{"compound": "Rb4HIBr2", "space_group": "P2/m", "method": "DFT-HSE06", "bulk modulus [GPa]": 11}
{"compound": "In6PAs5", "space_group": "C222", "method": "DFT-PBEsol", "bulk modulus [GPa]": 57}
{"compound": "ordered HfSn0.5Ge0.5O4", "space_group": "I-4m2", "method": "DFT-PBEsol", "bulk modulus [GPa]": 202}
{"compound": "ordered Hg0.2Zn0.8S0.2Te0.8", "space_group": "I-4", "method": "Stillinger-Weber (force field)", "bulk modulus [GPa]": 68}